First-principles data

Calculations on W<sub>4</sub>MoC<sub>4</sub> in I4/m with SCAN+rVV10 yield a density of states within about 0.2 eV of the Fermi level of 0.545 states/eV per atom.
Calculations on B2 MnPd in Pm-3m (-1% biaxial strain in the (110) plane) with PBEsol (remark: not the ground state) yield a density of states within about 0.2 eV of the Fermi level of 0.586 states/eV per atom, a spin polarisation near the Fermi level of -55.50 %, a largest spin moment on one atom of 3.929 μB, an energy relative to the unstrained cell of 2.227 meV/atom and a mean in-plane stress, positive in tension of -2.528 GPa. Experiment gives unstrained MnPd (CuAuI type, P4/mmm) an ordered moment of 4.4 μB (for Mn, 298 K, neutron diffraction).
Calculations on SrPd<sub>2</sub>Sn<sub>2</sub> in C2/m with HSEsol yield a density of states within about 0.2 eV of the Fermi level of 0.350 states/eV per atom.
Calculations on BaAg<sub>2</sub>Sn in R-3m with MS-PBEl yield a density of states within about 0.2 eV of the Fermi level of 0.316 states/eV per atom and a mean Fermi velocity of 7.202 10⁵ m/s.
Calculations on NiCuIn4 in P4/mmm (at 3 GPa) with TM yield a density of states within about 0.2 eV of the Fermi level of 0.335 states/eV per atom.
With r2SCAN, we obtain for PtGaSi in P4/nmm a density of states within about 0.2 eV of the Fermi level of 0.330 states/eV per atom, a Drude plasma energy (mean over directions) of 6.640 eV, a Drude plasma energy (in the basal plane) of 6.954 eV, a Drude plasma energy (along c) of 5.964 eV, a resistivity times mean free path, ρλ (mean over directions) of 11.26 10⁻¹⁶ Ω m² and a resistivity times mean free path, ρλ (in the basal plane) of 10.30 10⁻¹⁶ Ω m².
Calculations on VFe2 in Immm with r²SCAN+SOC (remark: doubtful) yield a density of states within about 0.2 eV of the Fermi level of 0.435 states/eV per atom, a largest spin moment on one atom of 2.593 μB and a largest orbital moment on one atom, in size of 0.043 μB.
With WC, we obtain for LaPd<sub>3</sub>Au<sub>2</sub> in P6/mmm (on the lattice of SrPd3Au2) a density of states within about 0.2 eV of the Fermi level of 0.399 states/eV per atom.
With r2SCAN, we obtain for Co<sub>2</sub>HfSi<sub>2</sub> in I4/mmm (+1.2% shear strain between [100] and [001]) a density of states within about 0.2 eV of the Fermi level of 0.428 states/eV per atom, an energy relative to the unstrained cell of 0.738 meV/atom and a shear stress of 1.519 GPa.
Calculations on SnSi<sub>2</sub> in Imma with optB86b-vdW yield a density of states within about 0.2 eV of the Fermi level of 0.110 states/eV per atom.
With r2SCAN, we obtain for Hf<sub>3</sub>TiCN<sub>3</sub> in Pm-3m a density of states within about 0.2 eV of the Fermi level of 0.352 states/eV per atom, a shear modulus (Hill average) of 190.5 GPa, a Young's modulus (Hill average) of 465.4 GPa, an elastic constant C11 of 577.8 GPa, an elastic constant C12 of 129.1 GPa and an elastic constant C44 of 170.7 GPa.
With r²SCAN+rVV10, we obtain for ordered Hf<sub>0.75</sub>Ti<sub>0.25</sub>P in P3m1 a density of states within about 0.2 eV of the Fermi level of 0.283 states/eV per atom.
Calculations on ordered In<sub>0.5</sub>Ga<sub>0.5</sub>Bi in I-42d with r²SCAN+SOC yield a density of states within about 0.2 eV of the Fermi level of 0.095 states/eV per atom.
With rVV10, we obtain for HfZrZnIn in I4/mmm (at 15 GPa) a density of states within about 0.2 eV of the Fermi level of 0.737 states/eV per atom.
With LDA, we obtain for YMoC2 in P63/mmc (on the lattice of ScMoC2) a density of states within about 0.2 eV of the Fermi level of 0.419 states/eV per atom.
Calculations on VPd<sub>7</sub> in I4/mmm (+2% uniaxial strain along [110], other dimensions held) with rVV10 yield a density of states within about 0.2 eV of the Fermi level of 1.053 states/eV per atom.
Calculations on Ti<sub>2</sub>W<sub>2</sub>CN in I-4m2 with PBEsol yield a density of states within about 0.2 eV of the Fermi level of 0.714 states/eV per atom, a shear modulus (Hill average) of 98.89 GPa, a Young's modulus (Hill average) of 260.1 GPa, an elastic constant C11 of 468.7 GPa, an elastic constant C12 of 210.4 GPa and an elastic constant C13 of 148.8 GPa.
With SCAN, we obtain for NbNiSi in Imma a density of states within about 0.2 eV of the Fermi level of 0.620 states/eV per atom.
With r²SCAN+rVV10, we obtain for NbWSSe<sub>3</sub> in P3m1 (+1.6% biaxial strain in the (0001) plane) a density of states within about 0.2 eV of the Fermi level of 0.519 states/eV per atom.
Calculations on A15 V3Pt in Pm-3n (+0.8% biaxial strain in the (001) plane) with r2SCAN yield a density of states within about 0.2 eV of the Fermi level of 1.380 states/eV per atom, an energy relative to the unstrained cell of 2.594 meV/atom and a mean in-plane stress, positive in tension of 3.725 GPa.
With r²SCAN-L, we obtain for GaAl<sub>2</sub>N<sub>2</sub>P in P3m1 (-2.25% uniaxial strain along [11-20]) a density of states within about 0.2 eV of the Fermi level of 0.067 states/eV per atom.
Calculations on MoSTe in C2/m (on the lattice of HfSTe) with rev-vdW-DF2 yield a density of states within about 0.2 eV of the Fermi level of 0.986 states/eV per atom and a largest spin moment on one atom of 0.000 μB.
With N12, we obtain for HfTi4Mn in C2/m (-3.6% biaxial strain in the (001) plane) a density of states within about 0.2 eV of the Fermi level of 1.024 states/eV per atom, an energy relative to the unstrained cell of 36.77 meV/atom and a mean in-plane stress, positive in tension of -10.12 GPa.
Calculations on V5Al in Cmmm (at 15 GPa) with HISS yield a density of states within about 0.2 eV of the Fermi level of 0.504 states/eV per atom.
With HSE06, we obtain for L12 ZrRh3 in Pm-3m (+2.4% biaxial strain in the (111) plane) a density of states within about 0.2 eV of the Fermi level of 0.582 states/eV per atom, a mean Fermi velocity of 6.025 10⁵ m/s, an energy relative to the unstrained cell of 24.51 meV/atom and a mean in-plane stress, positive in tension of 10.38 GPa.
With TM, we obtain for In<sub>4</sub>BNP<sub>4</sub> in R3m (on the lattice of Ga4BNP4) a density of states within about 0.2 eV of the Fermi level of 0.056 states/eV per atom.
With LDA (VWN), we obtain for LaMo<sub>2</sub>Ge<sub>2</sub>C in P4/mmm a density of states within about 0.2 eV of the Fermi level of 0.556 states/eV per atom.
Calculations on MnP-type PdSi (-2.4% biaxial strain in the (100) plane) with HSE06 yield a density of states within about 0.2 eV of the Fermi level of 0.209 states/eV per atom and a mean in-plane stress, positive in tension of -7.789 GPa.
With BLYP, we obtain for TaNbWCu<sub>3</sub> in Pm a density of states within about 0.2 eV of the Fermi level of 0.766 states/eV per atom.
Calculations on SbGa3N3As in P3m1 with HSE06 yield a density of states within about 0.2 eV of the Fermi level of 0.186 states/eV per atom.
Calculations on B2 TiAl with PBEsol yield a density of states within about 0.2 eV of the Fermi level of 1.163 states/eV per atom and a mean Fermi velocity of 2.722 10⁵ m/s.
Calculations on ZrAu<sub>2</sub>Al in P6<sub>3</sub>/mmc with r2SCAN yield a density of states within about 0.2 eV of the Fermi level of 0.497 states/eV per atom.